DFT results

hexagonal AuCuSn2(11-20) surface (P-6m2), d_slab = 10.6 Å; r²SCAN (remark: doubtful); density of states within about 0.2 eV of the Fermi level 0.368 states/eV per atom
full-Heusler CrRu2Si; PBEsol (remark: not the ground state); density of states within about 0.2 eV of the Fermi level 0.433 states/eV per atom; mean Fermi velocity 1.339 10⁵ m/s; spin polarisation near the Fermi level 96.94 %; largest spin moment on one atom 2.019 μB
orthorhombic ZrTiN (Pmn2_1); LDA; density of states within about 0.2 eV of the Fermi level 0.508 states/eV per atom; shear modulus (Hill average) 109.0 GPa; Young's modulus (Hill average) 278.9 GPa
hexagonal VGe2(0001) surface (P6_222), d_slab = 4.4 Å; LDA; density of states within about 0.2 eV of the Fermi level 0.974 states/eV per atom
Mg3Sn, (0001)-oriented film, about 13 Å thick, with zinc in place of the outermost magnesium; PBEsol; density of states within about 0.2 eV of the Fermi level 0.362 states/eV per atom
ZrAgZnC2 (I-4m2); revPBE; density of states within about 0.2 eV of the Fermi level 0.435 states/eV per atom
Ti2GaAl (Pmmm), (110) surface, 6.9 Å film; RPBE; density of states within about 0.2 eV of the Fermi level 1.164 states/eV per atom
HfTiN (Pmn21), (100) surface, 7.8 Å film; LDA; density of states within about 0.2 eV of the Fermi level 0.799 states/eV per atom
tetragonal LaIrSi3(100) surface (I4mm), d_slab = 6.4 Å; vdW-DF2; density of states within about 0.2 eV of the Fermi level 0.377 states/eV per atom
rhombohedral NbSTe (R3m); PBE; density of states within about 0.2 eV of the Fermi level 0.826 states/eV per atom; mean Fermi velocity 3.294 10⁵ m/s
trigonal FeCo2(0001) surface (P-3m1), d_slab = 6.2 Å; optB88-vdW; density of states within about 0.2 eV of the Fermi level 1.144 states/eV per atom; spin polarisation near the Fermi level -67.50 %; largest spin moment on one atom 2.496 μB
bcc Fe (Im-3m); LDA; density of states within about 0.2 eV of the Fermi level 1.034 states/eV per atom; mean Fermi velocity 3.892 10⁵ m/s; spin polarisation near the Fermi level 43.39 %; largest spin moment on one atom 2.132 μB; vs measured: ordered moment 2.2 μB (for Fe, polarized neutron diffraction)